P on Si's site with added H near the interface of nitrided SiO2 on the polar faces of 4H-SiC, 4H-SiC (0001) Si-face/SiO$_2$ after nitridation, interface 1, 0.7 Å into the 4H-SiC; hybrid DFT (HSE06) (remark: one site in one model; a metastable level; its depth differs with its charge; this method missed its lab check); thermodynamic charge-state transition energy (+2/+1) measured from the valence band top of 4H-SiC 1.99 eV; thermodynamic charge-state transition energy (+1/0) measured from the valence band top of 4H-SiC 0.09 eV